compound & space group & theory & volume [Å³/atom] \\
\hline
Pb2SnCa3Se6 & C2/m, no. 12 & r²SCAN+SOC & 27.5 \\